Simulation summary

Crystal, System, Functional, Remark, "Gibbs energy of the first transition state relative to the separated reactants (Ti-O forms, 25 °C) [kJ/mol]", "Gibbs energy of the first intermediate relative to the separated reactants (with the bond whole and a new group other than water on the metal, 25 °C) [kJ/mol]", "Gibbs energy of the second transition state relative to the separated reactants (H transfer, 25 °C) [kJ/mol]"
Ti–O bond-breaking step in the wet etching of TiO2 (modeled by the Ti(OH)3-OTi(OH)3 cluster) by aqueous HO2⁻ with retention of the etchant's O–O bond, "3 added explicit waters, c(etchant) = 1 mol/L, via initial addition of the new group to the metal", ωB97M-V/SMD//B3LYP-D4, "this method missed its lab check; includes the metal's uptake of water; the metal may hold too few waters; forms with a further bridge, which can be much lower, were left out", -30.6, -33.3, -29.4